DFT results

When Cl3 Eu1 Tl1 [Cmcm] is calculated with r2SCAN+rVV10, the Eu spin moment magnitude (with SOC) is 6.81 μB and the net spin moment with SOC is 6.98 μB per formula unit.
When LaZrN2 [R-3m] is calculated with DFT-r2SCAN, the bulk modulus B is 189 GPa.
When Br8 Cs1 Cu2 Ni1 [C2/m] is calculated with DFT-HSE06, the calculated VBM–CBM gap is 0.00 eV.
We ran DFT-r2SCAN on Ag1 La1 O8 Se2 [P-3m1] and found that its density of states effective mass for electrons is 0.55 mₑ, its effective DOS Nc (T = 300 K) is 1e+19 cm⁻³, its spacing of the two lowest CBs is 1.31 eV, its effective mass of holes is 11 mₑ, its hole DOS mass mdh is 28 mₑ and its Nv at 300 K is 3.8e+21 cm⁻³.
When Ca1 In2 La1 Rh4 [P-6m2] is calculated with DFT-r2SCAN, the bare conduction-electron plasma energy Ep is 3.27 eV, the smallest principal value of unscreened ħω_p is 2.61 eV, the lowest-energy plasmon is 10.32 eV, the plasmonic figure of merit −ε′/ε″ at 633 nm is 0.20, the solar-weighted absorptance of an optically thick sample is 40 % and the visible light transmission (VLT) through a 10 nm film is 26 %.
When Mo1 Nb4 Si1 Sn2 [I4/mcm] is calculated with DFT-r2SCAN, the Nb 4d partial density of states at the Fermi level per eV per Nb atom is 0.80, the Mo 4d partial density of states at the Fermi level per eV per Mo atom is 1.17, the Sn 5s partial density of states at the Fermi level per eV per Sn atom is 0.015, the Sn 5p partial density of states at the Fermi level per eV per Sn atom is 0.17 and the Si 3p partial density of states at the Fermi level per eV per Si atom is 0.10.
When Ca2 Cu1 Ga1 Ni1 [Imm2] is calculated with DFT-r2SCAN, the density of states at the Fermi level is 0.56 per eV per atom.
When Y4BiS2 [Cmcm] is calculated with r2SCAN+rVV10, the ε2^inter(3 eV) is 7.0 and the ε2^inter(5 eV) is 6.5.